1. diamond cubic Si (Fd-3m), Sn on Si's site next to interstitial C, charge -1, spin 1/2, about Cs symmetry, nucleus: Si with 1 C at 1.79 Å and 3 Si at 2.32 to 2.41 Å, 3.1 Å from the atom with the most spin: HSE06 (remark: probably depends on the cell's size; the isotropic part lacks core polarization) principal ²⁹Si hyperfine value (smallest in size) -52.8 MHz, principal ²⁹Si hyperfine value (middle in size) -53.4 MHz, principal ²⁹Si hyperfine value (largest in size) -55.2 MHz
2. 4H-SiC (P63mc), interstitial C, 4H polytype, charge -1, spin 1/2, about Cs symmetry, nucleus: Si with 4 C at 1.78 to 1.90 Å, 2.53 Å from the atom with the most spin, mean of 2 alike: HSE06 (remark: the isotropic part lacks core polarization) principal ²⁹Si hyperfine value (smallest in size) -97.3 MHz, principal ²⁹Si hyperfine value (middle in size) -98.3 MHz, principal ²⁹Si hyperfine value (largest in size) -120 MHz
3. β-Si3N4, O_N center, charge -2, spin 1/2, on the N site with 3 Si at a mean 1.74 Å, about C1 symmetry, nucleus: Si with 4 N at 1.73 to 1.74 Å, 3.1 Å from the atom with the most spin: HSE06 (remark: this charge is never the stable one; the isotropic part lacks core polarization) principal ²⁹Si hyperfine value (smallest in size) -55.8 MHz, principal ²⁹Si hyperfine value (middle in size) -55.9 MHz, principal ²⁹Si hyperfine value (largest in size) -65.0 MHz